1. thermal atomic layer deposition of Ni2Al3 from Ni(CH2CHCH2)2 followed by Al(C2H5)3 on the Al-terminated Ni2Al3(10-11) surface, doses: 10 Pa for 2 s then 100 Pa for 10 s, with 5 s purges: a mean-field microkinetic model on RPBE//rev-vdW-DF2 (worse than guessing on published processes) (remark: this model missed its lab check; growth from the precursor alone may be false; the precursor already loosens a ligand as it lands; the model has no sink for the precursor's carbon, so any that stays limits growth; saturation is unsure, as dense layers rebuild the surface; no growth of Ni2Al3; that may be false, as this functional puts deposition too far uphill) net areal density of Al atoms added per cycle at 100 °C -0.011 atoms/nm², net areal density of Ni atoms added per cycle at 100 °C 0.00 atoms/nm²
2. regular Si-O bond near the a-La2O3/a-SiO2 interface, 2.7 Å into the amorphous SiO2 from interface 1, total charge 0, reaction: among the atoms of Si-O + HF, a step that breaks La-F, La-O, La-O, La-O, La-F, O-Si and O-H and forms La-O, La-O, La-O, La-O, La-H, O-H and Si-F: r²SCAN (remark: one path at one site in one model; a more direct path may be much lower; may include a change elsewhere in the stack; the top is that of the reactants' approach, before the bond breaks; not checked against measurements) forward activation energy 0.99 eV, energy of the transition state relative to the final state 0.45 eV
3. gas-phase silyl group transfer between WOF4 and SiH2Cl2 producing WO(SiHCl2)F3 and HF: r2SCAN-D4//ωB97X-D3(BJ) (remark: not checked against measurements) ΔrH(298 K) 141.8 kJ/mol
4. Ru(0001), with a quarter layer of O in hcp hollows (2×2), C atom (bonded to H, 2 C and Ru; one of 7 alike) of intact adsorbed Ru(EtCp)2, coverage 0.99 per nm²: r2SCAN ΔSCF on r2SCAN+rVV10 geometries (remark: not checked against measurements; the hole is probably overscreened in this small cell) core-level C 1s binding-energy shift (relative to C bonded to H, 2 C and Ru in gaseous Ru(EtCp)2, a mean over 7 such atoms, after adding the adsorbate-free surface's work function) 0.09 eV, final-state (screening) part of the C 1s shift (relative to C bonded to H, 2 C and Ru in gaseous Ru(EtCp)2, a mean over 7 such atoms, after adding the adsorbate-free surface's work function) -1.30 eV
5. solid Zr(C20H29)(C7H7) (C20H29 has SMILES c1c(C2CCCC2)c[c-](C2CCCC2)c1C1CCCC1, C7H7 has SMILES C1=CC=C[CH-]C=C1), molecular crystal, space group Pna21, 8 formula units per primitive cell, an ordered model of a disordered crystal: rev-vdW-DF2 mean bond length ⟨d(Zr–C)⟩ 2.414 Å, nearest C–H distance between neighboring molecules 2.53 Å, shortest nonbonded H...H distance between molecules 2.10 Å, shortest nonbonded C...C distance between molecules 3.43 Å
6. an extra B atom in amorphous Ti37Al27C36, in one cell, at the most stable site, with nearby atoms C 1.55, C 1.63, Ti 2.19, Al 2.32, Al 2.33, Ti 2.33, Ti 2.48 Å away, without zero-point energy: r²SCAN (remark: not checked against measurements; a learned potential made the glass) dissolution energy at the most stable site, per atom, with α-rhombohedral B as reference -1.02 eV
7. densified glassy SiO2, reaction Si-O + NH3 → Si-NH2 + H-O of one molecule with one Si-O bond, at one 1.62 Å bond picked as typical, with the attacked Si bonded to 4 O, and the leaving O to 2 Si at an angle of 125° to the bond, with the molecule beside it, before it reacts: r2SCAN+rVV10 (remark: the glass is a bond-switching model; other bonds change too) Bader charge on the attacked Si atom 3.27 e, net atomic charge of the leaving O from Bader analysis -1.62 e, QTAIM charge of the molecule's N atom -1.34 e, net Bader charge on the transferring H 0.47 e
8. AlN, Ir replacing Al, charge 0, spin 1, about C3v symmetry, nucleus: Al with 4 N at 1.85 to 1.89 Å, 3.16 Å from the atom with the most spin, mean of 6 alike: PBEsol on HSE06 geometries e²qQ/h of ²⁷Al -2.82 MHz, spin density integrated over the atom's Voronoi cell 0.024 electrons
9. clean (110) surface of GaSb, reaction AsH2C(CH3)3(g) → AsHC(CH3)3* + H* (dissociative adsorption; AsHC(CH3)3 goes to the Ga atom and H to the Sb atom) at two bonded surface atoms (bare Ga and bare Sb), 1.58 nm² cell: r2SCAN+rVV10 QTAIM (Bader) charge of the reacting Sb atom at the transition state -0.24 e, QTAIM (Bader) charge of the reacting Ga atom at the transition state 0.40 e, QTAIM (Bader) charge of the reacting As atom at the transition state 0.30 e, QTAIM (Bader) charge of the reacting H atom at the transition state -0.11 e
10. clean monoclinic WO3(001), ordered monolayer of the thiol C6HF5S (R-SH → RS* + H*, R = pentafluorophenyl, H* on a surface anion), 1.84 molecules per nm², 1 per cell: BEEF-vdW on rev-vdW-DF2 geometries (remark: this kind of calculation missed its lab check; such changes were mostly too negative; protons moved, so the layer isn't quite the equation's product) Φ_coated − Φ_uncoated (step in E_vac at zero band bending) -0.40 eV
11. all-amorphous Al2O3-on-InGaZn4O7 stack, Al atom (bonded to 4 O at 1.70 to 1.94 Å; 3.1 Å from the defect's centre; 0.3 Å into the amorphous InGaZn4O7 from the interface) at an O vacancy (charge +2; 1.0 Å into the amorphous InGaZn4O7 from the interface) in a stack: PBEsol ΔSCF on HSE06 geometries (remark: atoms' shifts narrowly missed their lab check; one small model of the interface; includes a wider rearrangement of the stack; the frozen core made Al's shifts 12% off in test molecules) Al 2p CLS vs. the same atom with the defect absent 0.38 eV, ΔEB^initial(Al 2p) vs. the same atom without the defect 0.37 eV, final-state term of ΔEB(Al 2p) relative to the same atom in the defect-free model 0.01 eV
12. 6-layer stack of BN in Ab Ca Bc Ca Ab Bc stacking, sites lettered from the bottom, anions in capitals: optB86b-vdW (remark: not checked against measurements) difference in mean electrostatic potential at the atomic sites (layer 2 minus layer 1, counted from the bottom) -117.8 mV, difference in mean electrostatic potential at the atomic sites (layer 3 minus layer 2, counted from the bottom) -139.5 mV, difference in mean electrostatic potential at the atomic sites (layer 4 minus layer 3, counted from the bottom) 141.0 mV, difference in mean electrostatic potential at the atomic sites (layer 5 minus layer 4, counted from the bottom) 144.9 mV, difference in mean electrostatic potential at the atomic sites (layer 6 minus layer 5, counted from the bottom) 117.8 mV
13. first-order saddle point on the gas-phase protolysis pathway from SiHCl2NH2 + NH3 to SiCl2(NH2)2 + H2, singlet path: ωB97X-D3(BJ) magnitude of the imaginary wavenumber 1483 cm^-1, length of the additional Si-H bond between the two reactants 1.86 Å, Mayer bond order of the additional Si–H bond between the two reactants 0.19, q_Hirshfeld (first reactant fragment) -0.18 e
14. amorphous In-Ga-Zn-O (In:Ga:Zn = 1:3:6), Zn atom (bonded to 4 O; 3.42 Å from the defect) (the higher in coupling of 2 such) at an O vacancy with one H 2.5 Å away (charge -1; as H on metal; the missing O was bonded to 1 Ga and 2 Zn; the metals nearest to the vacant site are Zn at 1.3 Å, Ga at 1.7 Å, Ga at 2.8 Å, Zn at 2.9 Å and Zn at 3.4 Å): r²SCAN (remark: such values missed their lab check; a learned potential made the glass; metals trap two of the electrons, and in HSE06 such forms are almost never as stable as charge +1) C_Q(⁶⁷Zn) 21.2 MHz, ηQ 0.31
15. amorphous In-Ga-Zn-O (In:Ga:Zn = 2:3:1), O atom (bonded to 1 Ga and 2 Zn; 3.84 Å from the defect) at an O vacancy (charge 0; the missing O was bonded to 2 Ga and 1 Zn; nearest metals Ga at 1.6 Å, Ga at 1.7 Å, Zn at 2.7 Å, Ga at 3.4 Å and Zn at 3.5 Å): HSE06 on r2SCAN geometries (remark: such values missed their lab check; a learned potential made the glass) electric quadrupole coupling constant C_Q of the O-17 nucleus 4.63 MHz
16. hydroxylated anatase TiO2(001), with 4.7 terminal OH per nm², C atom (bonded to H and 2 N; C-N 1.33 to 1.34 Å) of intact adsorbed 1,2,4-triazole, coverage 0.78 per nm²: r2SCAN+rVV10 (remark: the real surface's full reconstruction is left out) d_C-H 1.08 Å, height along the surface normal, measured from the adsorbate-free slab's topmost heavy atom 1.4 Å
17. reaction Ir(cod)(Cp)* → Ir(Cp)* + cod* on Ir(211) precovered with 5.5 H per nm², 1.82 nm² cell, cod: 1,5-cyclooctadiene: r2SCAN+rVV10//rev-vdW-DF2 (remark: the same calculation in rev-vdW-DF2 missed its lab check on clean surfaces' barriers; the barrier may be far too high, as the path may not begin at the reactant's lowest pose; the clean surface was searched harder than the layer; DFT didn't follow the whole path; the clean surface's value is doubtful) TS energy shift, covered minus clean surface, gas-referenced -1.31 eV
18. p(2×2)-reconstructed clean Si(100) with buckled dimers, one impact of a neutral 25 eV Ne atom, incident along the normal, aimed at a point 0.1 Å from the highest Si atom, on a line that passes 0.10 Å from Si at the top and 1.82 Å from Si 1.4 Å below the top, slab at 0 K, depths below the host's highest atom, negative above it: r2SCAN molecular dynamics (remark: one trajectory, not a mean) E_kin,slab(t = 52.3 fs) 14.82 eV, E_kin,slab(t = 93.6 fs) 7.66 eV, E_kin,slab(t = 513.4 fs) 4.69 eV
19. 4H-SiC, Mg-Cl pair (Mg_Si–Cl_C), 4H polytype, charge +1, Cs symmetry, local vibrational mode: the only one, mostly of atoms other than the defect's Mg: HSE06 at r2SCAN's lattice (remark: the structure may be metastable in r2SCAN; may lie within the host's longitudinal optical band) harmonic frequency ω 976 cm^-1
20. the aqueous cleavage of the Ge-O bond of Ge(OH)3-OSiH3 (a cluster model of SiGe's oxide) by OH⁻, 6 further explicit waters, etchant at 1 mol/L, associative path: ωB97M-V/SMD//B3LYP-D4 (remark: this method missed its lab check; the change with temperature is unreliable) effective activation Gibbs energy at 80 °C (maximum rise above the lowest preceding minimum, reactants included) 32.9 kJ/mol, base-10 logarithm of the per-bond Eyring rate in s⁻¹ at 80 °C and an etchant concentration of 1 mol L⁻¹ 8.0
21. polar Pca2₁ phase of ZrO2 with 3.12 cat.% Al and H on 1.56% of anion sites, stress-free, one quasi-random Zr31AlO63H cell: r2SCAN+rVV10 ECN of H 2.9, average first-shell bond length of H 2.063 Å
22. gaseous CuH(dmap), name: (1-dimethylamino-2-propoxo)hydridocopper: G0W0@ωB97X-D3(BJ)//ωB97X-D3(BJ) (remark: not checked against measurements) electron binding energy of occupied level 7, numbered downward from the highest with degenerate levels taken together 11.3 eV, electron binding energy of occupied level 8, numbered downward from the highest with degenerate levels taken together 11.4 eV, electron binding energy of occupied level 9, numbered downward from the highest with degenerate levels taken together 11.8 eV, electron binding energy of occupied level 10, numbered downward from the highest with degenerate levels taken together 11.9 eV, electron binding energy of occupied level 11, numbered downward from the highest with degenerate levels taken together 12.0 eV, electron binding energy of occupied level 12, numbered downward from the highest with degenerate levels taken together 12.1 eV
23. hexagonal Ti in P6_3/mmc, (11-27) face, unreconstructed, vicinal to (0001): r2SCAN+rVV10 on rescaled PBEsol geometries (remark: not checked against measurements) work function 3.65 eV; vs measured: Ti (hcp, P63/mmc): work function = 4.33 eV
24. an As vacancy near the interface of pseudomorphic In0.5Ga0.5As on InP(001), 0.8 Å into the In0.5Ga0.5As from interface 1, at a site bonded to 1 Ga + 3 In: HSE (remark: one site in one model) net spin polarization N↑ − N↓ in charge state -1 0.00 μB, shortest Ga-In distance across the vacancy in charge state -1 2.88 Å
25. an extra Ag atom in hydrogenated amorphous silicon carbonitride (SiCN:H) with 39% H, mean over cells' lowest sites: r²SCAN (remark: not checked against measurements; the glass is a bond-switching model) (+/-) thermodynamic transition level above the valence band edge 1.84 eV
26. reactant complex of the gas-phase oxidative addition Ir(Me-amd)(CO)2 + N2H4 → Ir(Me-amd)(NH2)2(CO)2, singlet; Me-amd: N,N'-dimethylacetamidinate: ωB97X-D3(BJ) entropy minus the summed entropies of the isolated reactants, all at 1 bar and 298 K -144.7 J/(mol K), q_Hirshfeld (first reactant fragment) 0.00 e
27. GaP, Nb replacing Ga: r2SCAN with HSE06 band edges lowest stable charge state q -1 e
28. amorphous In-Ga-Zn-O (In:Ga:Zn = 3:1:1), O atom (bonded to 2 In and 1 Ga; 3.60 Å from the defect) at an O vacancy holding one H (charge +1; as H on metal; the missing O was bonded to 2 In and 2 Zn; nearest metals Zn at 1.7 Å, Zn at 1.8 Å, In at 2.5 Å, In at 2.7 Å and Zn at 3.6 Å): LAK on r2SCAN geometries (remark: such values missed their lab check; a learned potential made the glass) electric quadrupole coupling constant C_Q of the O-17 nucleus 5.64 MHz
29. O_i at the Σ3 (111)[1-10] STGB in CsCl-type NiAl, one solute atom per 0.57 nm²: RPBE (remark: not checked against measurements; the fracture surfaces are metastable) solute-induced change in the work of separation per solute atom in the Rice-Wang model, lowest-energy site on either fracture surface (negative = embrittling) -1.53 eV
30. bare Ag(111), ordered monolayer of the carboxylic acid C13H10O2 (R-COOH → RCOO* + ½ H2, R = biphenyl-4-yl), 3.47 molecules per nm², 1 per cell: rev-vdW-DF2 average number of bonds anchoring the adsorbate to the surface 3 per molecule, mean bonding distance between oxygen in the molecule and silver in the surface 2.37 Å
31. rock salt ZrN in Fm-3m, Zr-vacancy-assisted migration of Zr-site Cu, path: the lowest for long-range travel: GGA-PBEsol (remark: not checked against measurements) migration energy barrier 3.13 eV, ΔVm (> 0 if the migration barrier rises under compression) 2.1 Å^3, strain derivative of the migration barrier for biaxial strain in the (001) plane (tensile positive), minimum over orientations -102 meV/%, dE_m/dε for in-plane biaxial strain, (001) plane (ε > 0 in tension, max. over orientations) -26 meV/%, minimum strain derivative of the migration barrier over orientations, uniaxial stress along [100] (tensile strain positive) -51 meV/%, max. dE_m/dε over orientations (uniaxial stress ∥ [100], tensile ε > 0) 13 meV/%
32. the aqueous conversion of [Fe(H3SiO4)2(H2O)4] (octahedral, quintet, ligand bound by 2 O, protonated at O ×6) to [Fe(H3SiO4)2(H2O)3] (trigonal bipyramidal, quintet, ligand bound by 2 O, protonated at O ×6), balanced by liquid water; ligand, in any protonation state: silicate: PBE0-D3(BJ)/SMD//B3LYP-D4 with no outer waters (remark: not checked against measurements) ΔG⦵ at 25 °C -10.6 kJ/mol